| formula | space group | functional | field gradient Vzz (C) [×10²¹ V/m²] | field gradient's asymmetry (C) | field gradient Vzz (P) [×10²¹ V/m²] | field gradient's asymmetry (P) |
|---|---|---|---|---|---|---|
| Pr2(C2O4)(HPO3)2·4H2O | P-1 | DFT (r2SCAN) | 3.83 | 0.27 | 2.32 | 0.69 |